Simulation summary

| formula | space group | method | result |
|---|---|---|---|
| barium molybdenum arsenide (BaMo3As3) | P63/m | r2SCAN | avg. Bader charge (Ba) 1.38 e; avg. Bader charge (Mo) 0.52 e; avg. Bader charge (As) -0.98 e |
| nickel germanide (Ni3Ge) | I4/mmm | r2SCAN | average QTAIM atomic volume of Ni 10.5 Å3; average QTAIM atomic volume of Ge 12.5 Å3 |
| Sr3Mn2CmO8 | Amm2 | HSE06 | max abs(m_Cm) within atomic spheres 6.47 μB; maximum absolute local magnetic moment on Mn (atomic-sphere integration) 3.08 μB |
| C18H22N4O4 | P-1 | r2SCAN + SOC | spin splitting ΔE_VB 0.00 meV; valence-band spin-splitting coefficient α 0.00 eV Å; CB spin splitting 0.00 meV; spin-splitting strength α in the conduction band 0.00 eV Å |